First-principles data

Within r²SCAN+rVV10, CaCdF$_{2}$Cl$_{2}$ (P2/m, monoclinic) (remark: doubtful: it includes the strain energy of another functional's geometry) is found to have an energy relative to the composition-weighted average of CdFCl and CaFCl in their R-3m forms of -3.782 meV atom⁻¹.